DFT results

Compound; Space group; System; Theory; V/N [Å^3/atom]
Nb2Mg; I4/mmm; -; PET-OMAD-S (machine-learned potential); 18.8
SnPbSSe; Pmmn; -; B1WC; 25.9
cubic TaCu; Pm-3m, No. 221; -; MS2; 14.5
rhombohedral Pb2HgZn2Se5; R3m, No. 160; -; PBEsol; 28.8
Zn3CdPb4As6Sb2; P1; -; PBEsol; 28.6
tetragonal La2CuIrAs2O2; P-4m2, No. 115; -; r²SCAN; 18.2
Nb2Mo2CN3; P3m1; +2.4% uniaxial strain along [0001]; MACE-MPA-0 (machine-learned potential); 10.8
triclinic Mg2AsP7; P1, No. 1; -; PET-OMAD-S (machine-learned potential); 19.7